Computed values

a shorted capacitor of polar (Pca21) Hf0.5Zr0.5O2 (001) between Mo(110) electrodes, 8 cation planes thick, ordered alloy, bcc Mo strained to fit the film, single domain, polarization counted from cubic fluorite, with Si in place of all the outermost cations at its top interface, polarized away from the top interface, at the interface that the polarization points away from; r²SCAN+rVV10 (remark: not checked against measurements; the film reconstructed here); O(film)–Mo(electrode) contacts per unit interface area 18.9 per nm²; shortest contact distance between film O and electrode Mo atoms 2.10 Å; average O(film)–Mo(electrode) contact distance 2.21 Å; Si(film)–Mo(electrode) contacts per unit interface area 7.6 per nm²; shortest contact distance between film Si and electrode Mo atoms 2.53 Å; average Si(film)–Mo(electrode) contact distance 2.92 Å